Calculated properties

1. vitreous GeSe2, one HCl molecule: rev-vdW-DF2 on r²SCAN+rVV10 geometries (remark: not checked against measurements; a learned potential made the glass; in some cells the gas only turns or shifts at the saddle, or the barrier is only a lower bound for its path, or a lower path may be missing, or counted from a lower form of the glass, or the top is approximate, as no saddle converged, or one of the path's saddles is unconfirmed, so the barrier may be too low) 5-cell median of the bottleneck energy on the easiest diffusion path through the glass, relative to the most stable site 0.92 eV
2. vitreous LaAlO3, one Kr atom, at one cell's bottleneck, in a ring of 2 Al, 2 La and 4 O atoms, centred 2.11 Å from the nearest atom of the undisturbed glass, closest contact Kr to O 2.54 Å: PBE0-D3(BJ) on r²SCAN+rVV10 geometries (remark: not checked against measurements; a learned potential made the glass; bonds of the glass change; a lower path may be missing; the energy may include a settling of the glass) overall diffusion barrier along the optimal minimum-energy path (MEP) through the glass, referenced to the lowest-energy site 2.96 eV
3. amorphous TiSi2O6, one CH4 molecule, at one cell's bottleneck, in a ring of 3 Ti, 4 Si and 7 O atoms, centred 2.17 Å from the nearest atom of the undisturbed glass, closest contact H to O 2.09 Å: r²SCAN on r²SCAN+rVV10 geometries (remark: not checked against measurements; a learned potential made the glass; counted from a lower form of the glass) overall diffusion barrier along the optimal minimum-energy path (MEP) through the glass, referenced to the lowest-energy site 1.87 eV